Relaxed structures from a DFT study of the reaction SbH3(g) → SbH2* + H* (dissociative adsorption; SbH2 goes to the Ge adatom and H to the Ge rest atom) at an adatom and the nearest rest atom (bare Ge and bare Ge) on clean Ge(111)-2×2 with adatoms

They can include metastable forms and reference structures, such as a clean host or a free molecule. Learned potentials proposed many of the starting structures, and made any amorphous part.

A slab (Ge99H15Sb), relaxed in r2SCAN+rVV10 with the first 36 atoms held:
115
Lattice="13.8573 0 0 6.9286 12.0007 0 0 0 30" pbc="T T F"
H 0 0 6
H 6.929 0 6
H 3.464 2 6
H 10.393 2 6
H 6.929 4 6
H 13.857 4 6
H 3.464 6 6
H 10.393 6 6
H 6.929 8.001 6
H 13.857 8.001 6
H 10.393 10.001 6
H 17.322 10.001 6
Ge 0 0 7.54
Ge 6.929 0 7.54
Ge 3.464 2 7.54
Ge 10.393 2 7.54
Ge 6.929 4 7.54
Ge 13.857 4 7.54
Ge 3.464 6 7.54
Ge 10.393 6 7.54
Ge 6.929 8.001 7.54
Ge 13.857 8.001 7.54
Ge 10.393 10.001 7.54
Ge 17.322 10.001 7.54
Ge 2.309 0 8.357
Ge 9.238 0 8.357
Ge 5.774 2 8.357
Ge 12.703 2 8.357
Ge 2.309 4 8.357
Ge 9.238 4 8.357
Ge 5.774 6 8.357
Ge 12.703 6 8.357
Ge 9.238 8.001 8.357
Ge 16.167 8.001 8.357
Ge 5.774 10.001 8.357
Ge 12.703 10.001 8.357
Ge 2.304 0.007 10.811
Ge 5.777 1.995 10.754
Ge 12.708 2 10.811
Ge 9.235 4.009 10.811
Ge 16.162 3.997 10.807
Ge 5.78 6.003 10.807
Ge 12.697 6 10.755
Ge 9.236 7.995 10.811
Ge 16.166 8.002 10.805
Ge 5.777 10.005 10.755
Ge 12.712 9.999 10.812
Ge 16.163 11.993 10.812
Ge 4.63 0.019 11.599
Ge 8.061 2 11.599
Ge 4.638 3.968 11.581
Ge 11.56 4.019 11.604
Ge 14.974 6 11.587
Ge 4.639 8.033 11.588
Ge 11.561 7.979 11.605
Ge 8.061 9.999 11.604
Ge 18.488 11.979 11.604
Ge 15.011 2.002 11.664
Ge 8.082 6.002 11.665
Ge 15.017 9.993 11.665
Ge 4.649 3.949 14.016
Ge 14.936 6.001 14.022
Ge 4.657 8.066 14.023
Ge 4.65 0.075 14.055
Ge 8.002 2.012 14.055
Ge 14.999 2.005 14.139
Ge 11.603 4.075 14.062
Ge 8.087 6.014 14.139
Ge 11.604 7.927 14.063
Ge 7.991 9.99 14.061
Ge 15.023 9.981 14.138
Ge 18.513 11.916 14.062
Ge 10.4 2 14.484
Ge 17.317 6.008 14.459
Ge 10.39 9.994 14.484
Ge 0.005 0.005 15.005
Ge 3.446 2.02 14.978
Ge 6.921 4.026 14.979
Ge 13.876 4.005 15.019
Ge 10.386 5.999 15.006
Ge 6.916 7.987 15.02
Ge 13.876 7.995 15.023
Ge 17.318 9.982 15.021
Ge 13.869 11.981 14.959
Ge 3.468 6.008 16.789
Ge 10.409 2.002 16.882
Ge 10.384 9.987 16.882
Ge 6.927 0.003 17.45
Ge 3.459 2.043 17.476
Ge 6.893 4.03 17.477
Ge 13.807 4.156 17.53
Ge 10.573 6.012 17.512
Ge 13.826 7.83 17.535
Ge 6.818 8.12 17.53
Ge 17.487 9.947 17.532
Ge 20.688 11.852 17.511
Ge 12.616 2.011 18.037
Ge 9.271 8.08 18.036
Ge 9.345 0.073 18.057
Ge 9.32 3.913 18.056
Ge 16.258 4.227 18.109
Ge 5.534 6.036 18.125
Ge 16.282 7.81 18.106
Ge 12.587 9.943 18.057
Ge 9.275 11.886 18.056
Ge 5.776 2 18.21
Ge 12.707 5.995 18.772
Ge 5.776 9.995 18.77
Ge 10.411 2.001 19.487
Ge 10.383 9.984 19.487
Ge 17.312 6.012 19.694
H 5.781 1.99 19.751
H 2.812 4.503 22.433
Sb 3.601 6.022 22.376
H 15.953 6.83 22.469

A slab (Ge99H15Sb), relaxed in r2SCAN+rVV10 with the first 36 atoms held:
115
Lattice="13.8573 0 0 6.9286 12.0007 0 0 0 30" pbc="T T F"
H 0 0 6
H 6.929 0 6
H 3.464 2 6
H 10.393 2 6
H 6.929 4 6
H 13.857 4 6
H 3.464 6 6
H 10.393 6 6
H 6.929 8.001 6
H 13.857 8.001 6
H 10.393 10.001 6
H 17.322 10.001 6
Ge 0 0 7.54
Ge 6.929 0 7.54
Ge 3.464 2 7.54
Ge 10.393 2 7.54
Ge 6.929 4 7.54
Ge 13.857 4 7.54
Ge 3.464 6 7.54
Ge 10.393 6 7.54
Ge 6.929 8.001 7.54
Ge 13.857 8.001 7.54
Ge 10.393 10.001 7.54
Ge 17.322 10.001 7.54
Ge 2.309 0 8.357
Ge 9.238 0 8.357
Ge 5.774 2 8.357
Ge 12.703 2 8.357
Ge 2.309 4 8.357
Ge 9.238 4 8.357
Ge 5.774 6 8.357
Ge 12.703 6 8.357
Ge 9.238 8.001 8.357
Ge 16.167 8.001 8.357
Ge 5.774 10.001 8.357
Ge 12.703 10.001 8.357
Ge 2.304 0.007 10.811
Ge 5.769 2 10.754
Ge 12.704 2 10.806
Ge 9.237 4.007 10.806
Ge 16.161 3.994 10.811
Ge 5.783 6.003 10.811
Ge 12.706 6.006 10.755
Ge 9.235 7.996 10.811
Ge 16.164 8.006 10.811
Ge 5.777 9.996 10.755
Ge 12.711 9.999 10.811
Ge 16.166 11.995 10.807
Ge 4.632 0.019 11.598
Ge 8.048 1.999 11.581
Ge 4.632 3.98 11.598
Ge 11.568 4.033 11.587
Ge 14.989 6 11.605
Ge 4.631 8.021 11.605
Ge 11.56 7.979 11.604
Ge 8.06 10.001 11.605
Ge 18.496 11.967 11.589
Ge 15.005 2 11.664
Ge 8.087 6 11.665
Ge 15.016 10 11.665
Ge 8.022 2.001 14.015
Ge 11.585 4.068 14.022
Ge 18.514 11.935 14.024
Ge 4.668 0.065 14.054
Ge 14.989 2.001 14.137
Ge 4.669 3.936 14.054
Ge 8.094 6.011 14.139
Ge 14.921 5.991 14.063
Ge 11.585 7.916 14.062
Ge 18.513 8.086 14.063
Ge 7.993 10.011 14.063
Ge 15.022 9.992 14.139
Ge 10.403 2.001 14.457
Ge 17.321 6.004 14.485
Ge 10.392 9.994 14.485
Ge 13.845 0.012 15.022
Ge 3.441 2 14.958
Ge 6.956 4.007 14.977
Ge 13.845 3.988 15.02
Ge 10.389 5.983 15.02
Ge 6.932 7.993 15.006
Ge 13.861 8.007 15.007
Ge 17.317 10.018 15.023
Ge 13.884 11.994 14.977
Ge 10.385 2.008 16.789
Ge 17.296 6.028 16.882
Ge 10.367 9.997 16.883
Ge 3.464 2.007 17.448
Ge 6.963 0.016 17.476
Ge 6.962 3.989 17.475
Ge 13.721 4.115 17.531
Ge 10.551 5.97 17.529
Ge 13.767 7.847 17.513
Ge 6.843 8.16 17.512
Ge 17.479 10.042 17.534
Ge 20.647 11.891 17.532
Ge 16.213 7.939 18.042
Ge 9.288 8.071 18.036
Ge 9.385 0.193 18.116
Ge 12.474 2.001 18.099
Ge 9.385 3.816 18.121
Ge 16.173 4.132 18.056
Ge 5.647 6.028 18.051
Ge 12.575 9.977 18.054
Ge 9.241 11.88 18.061
Ge 5.77 2.002 18.208
Ge 12.697 5.999 18.769
Ge 19.627 10.002 18.772
Ge 17.31 6.016 19.488
Ge 10.38 9.987 19.488
H 5.755 2.004 19.749
Ge 10.406 2 19.692
H 10.748 0.315 22.35
Sb 10.243 1.952 22.366
H 11.867 2.477 22.486

A slab (Ge99H15Sb), relaxed in r2SCAN+rVV10 with the first 36 atoms held:
115
Lattice="13.8573 0 0 6.9286 12.0007 0 0 0 30" pbc="T T F"
H 0 0 6
H 6.929 0 6
H 3.464 2 6
H 10.393 2 6
H 6.929 4 6
H 13.857 4 6
H 3.464 6 6
H 10.393 6 6
H 6.929 8.001 6
H 13.857 8.001 6
H 10.393 10.001 6
H 17.322 10.001 6
Ge 0 0 7.54
Ge 6.929 0 7.54
Ge 3.464 2 7.54
Ge 10.393 2 7.54
Ge 6.929 4 7.54
Ge 13.857 4 7.54
Ge 3.464 6 7.54
Ge 10.393 6 7.54
Ge 6.929 8.001 7.54
Ge 13.857 8.001 7.54
Ge 10.393 10.001 7.54
Ge 17.322 10.001 7.54
Ge 2.309 0 8.357
Ge 9.238 0 8.357
Ge 5.774 2 8.357
Ge 12.703 2 8.357
Ge 2.309 4 8.357
Ge 9.238 4 8.357
Ge 5.774 6 8.357
Ge 12.703 6 8.357
Ge 9.238 8.001 8.357
Ge 16.167 8.001 8.357
Ge 5.774 10.001 8.357
Ge 12.703 10.001 8.357
Ge 2.303 0.007 10.812
Ge 5.768 2 10.754
Ge 12.705 2 10.805
Ge 9.238 4.007 10.806
Ge 16.161 3.993 10.812
Ge 5.783 6.003 10.812
Ge 12.707 6.007 10.755
Ge 9.236 7.998 10.811
Ge 16.165 8.004 10.81
Ge 5.778 9.995 10.755
Ge 12.712 9.999 10.812
Ge 16.167 11.994 10.806
Ge 4.632 0.018 11.598
Ge 8.047 2 11.576
Ge 4.632 3.981 11.598
Ge 11.569 4.034 11.586
Ge 14.989 5.999 11.607
Ge 4.631 8.021 11.606
Ge 11.56 7.979 11.606
Ge 8.06 10.001 11.608
Ge 18.498 11.966 11.587
Ge 15.004 1.999 11.664
Ge 8.089 6.001 11.663
Ge 15.018 9.998 11.662
Ge 8.022 2.001 14.009
Ge 11.588 4.068 14.021
Ge 18.516 11.934 14.022
Ge 4.667 0.065 14.055
Ge 14.988 2 14.138
Ge 4.667 3.936 14.055
Ge 8.096 6.013 14.136
Ge 14.92 5.989 14.067
Ge 11.585 7.916 14.064
Ge 18.513 8.087 14.066
Ge 7.992 10.014 14.067
Ge 15.025 9.989 14.135
Ge 10.403 2 14.445
Ge 17.32 6.005 14.489
Ge 10.393 9.994 14.489
Ge 13.844 0.014 15.028
Ge 3.441 2 14.961
Ge 6.957 4.008 14.969
Ge 13.844 3.985 15.026
Ge 10.389 5.981 15.022
Ge 6.933 7.993 15.006
Ge 13.862 8.007 15.007
Ge 17.317 10.02 15.024
Ge 13.886 11.991 14.967
Ge 10.395 2.006 16.77
Ge 17.294 6.027 16.886
Ge 10.366 10 16.887
Ge 6.965 0.021 17.463
Ge 3.462 2.009 17.455
Ge 6.961 3.983 17.466
Ge 13.72 4.114 17.54
Ge 10.551 5.968 17.534
Ge 13.768 7.85 17.514
Ge 6.844 8.156 17.514
Ge 17.478 10.045 17.536
Ge 20.645 11.894 17.541
Ge 16.214 7.94 18.046
Ge 9.29 8.071 18.039
Ge 9.388 0.206 18.115
Ge 12.461 2.002 18.116
Ge 9.386 3.805 18.113
Ge 16.173 4.133 18.068
Ge 5.648 6.022 18.053
Ge 12.578 9.983 18.054
Ge 9.24 11.882 18.072
Ge 5.772 1.999 18.217
Ge 12.697 6.004 18.772
Ge 19.626 9.998 18.773
Ge 17.315 6.015 19.494
Ge 10.384 9.99 19.492
Ge 10.382 2.005 19.67
Sb 5.932 2 20.854
H 5.006 3.445 20.929
H 4.507 1.052 20.978
H 10.338 2.01 21.222
